DFT results

Zn2SnSiAs4 (I-4) / r2SCAN+rVV10 / rigidity modulus 41 GPa / elastic modulus 103 GPa
VCoSi (Pnma) / r2SCAN, harmonic / r2SCAN wavenumber of the lowest Γ-point optical phonon (negative when imaginary) 155 cm^-1 / highest Γ-point phonon frequency without LO-TO splitting (r2SCAN) 464 cm^-1 / lowest wavenumber of the cell-doubling phonons calculated with r2SCAN (negative if imaginary) 106 cm^-1 / largest-magnitude imaginary frequency in the r2SCAN phonon spectrum (shown as negative, 0 if none) 0 cm^-1 / maximum phonon wavenumber at the r2SCAN level 465 cm^-1 / mean vibrational frequency from the r²SCAN functional 288 cm^-1
calcium iron hydride (Fm-3m) / r2SCAN / cell volume per atom 9.4 Å³/atom
Al2CS (R-3m) / diffusion Monte Carlo on cohesion (with LDA's fixed nodes, against r2SCAN) / DMC correction to E_coh -0.01 eV/atom